compound, space group, system, functional, remark, result
Al1 Bi2 Cu12 Zn1, No. 187, "Pb substitutional on Bi, 16.7% Pb", PBEsol, -, DOS near EF (about ±0.4 eV) 0.298 states/eV per atom
AuCo2Sn, P-6m2, -, r²SCAN, -, DOS near EF (about ±0.4 eV) 0.627 states/eV per atom; degree of spin polarisation around EF -43.93 %; maximum atom-resolved spin moment 1.581 μ_B
F3 Mg1 N3 Pd1 Pt2, No. 6, -, LDA, -, DOS near EF (about ±0.4 eV) 0.369 states/eV per atom
Mo1 Nb1 S8 W2, No. 187, "Sb substitutional on W, 1 in 6", PBE+D3(BJ), -, DOS near EF (about ±0.4 eV) 0.265 states/eV per atom
TaWSi4, P-1, -, r²SCAN, -, DOS near EF (about ±0.4 eV) 0.226 states/eV per atom; shear modulus (VRH average) 179.8 GPa; Young's modulus (Voigt–Reuss–Hill average) 420.1 GPa; ν_VRH 0.169; polycrystalline longitudinal sound velocity 6.899 km s⁻¹; shear sound speed (polycrystalline) 4.356 km s⁻¹
Cr2 Fe1 N1 Ru1, No. 123, -, PBE, doubtful, DOS near EF (about ±0.4 eV) 1.133 states/eV per atom
MoAlB MAB phase, Cmcm, "neutral Al vacancy, 30-atom cell", PBE, -, DOS near EF (about ±0.4 eV) 0.254 states/eV per atom
hexagonal close-packed aluminium, -, -, PBEsol, doubtful, DOS near EF (about ±0.4 eV) 0.447 states/eV per atom